[r2SCAN+rVV10] 1T-PtSe2 [P-3m1]: bulk over shear modulus = 1.50, longitudinal sound speed = 3.05 km/s, transverse sound speed = 1.81 km/s, mean sound speed = 2.00 km/s, Debye temperature = 216 K, minimum lattice thermal conductivity = 0.49 W/(m K)
[r2SCAN+rVV10] Hg2AgCs3Cl8 [No. 164]: electrons per atom (filled shells, Cs 5p) = 6.0, band centre from the valence band top (filled shells, Cs 5p) = -7.07 eV, electrons per atom (filled shells, Ag 4d) = 9.9, band centre from the valence band top (filled shells, Ag 4d) = -1.94 eV, electrons per atom (filled shells, Hg 5d) = 10, band centre from the valence band top (filled shells, Hg 5d) = -5.97 eV